DFT results

Calculations on YFrPo2 in P6_3/mmc with AM05 yield a formation energy of -1.06 eV/atom.
With PBEsol, we obtain for CdO in Pm-3n a formation energy of -0.93 eV/atom. Measurements on CdO (monteponite, Fm-3m) find a formation enthalpy of -258.2 kJ/mol.
With PET-OMat-S (machine-learned potential), we obtain for NiHfSc in Pnma a formation energy of -0.37 eV/atom.
Calculations on GaIn2Al5Sb4As4 in P1 with HSE06 yield a formation energy of -0.19 eV/atom.
Calculations on CuLi4Ni7 in Pm with MACE-MPA-0 (machine-learned potential) yield a formation energy of 0.00 eV/atom.
With PBEsol, we obtain for PdSc3O in Cmcm a formation energy of -1.63 eV/atom.
Calculations on InBi2SbSTe5 in Pm with rev-vdW-DF2 yield a formation energy of -0.23 eV/atom.
With r²SCAN, we obtain for AlYMgGe2 in P3m1 a formation energy of -0.59 eV/atom.
With HSE06, we obtain for TiTa3Si4 in Cmc2_1 a formation energy of -0.58 eV/atom.
With HSE06+D3(BJ), we obtain for a sheet of Pt4SSe4Te3 in Pm (1 layer) (remark: doubtful: it includes the strain energy of another functional's geometry) a formation energy of -0.31 eV/atom.
Calculations on Co3PdNi in Cmcm with MACE-MPA-0 (machine-learned potential) yield a formation energy of 0.04 eV/atom.
With HSE06, we obtain for Ti3ZrC2S2 in P3m1 (remark: doubtful: it includes the strain energy of another functional's geometry) a formation energy of -1.43 eV/atom.